Gd2WO6 (P2/c); r²SCAN; elastic stiffness constant C46 -2.3 GPa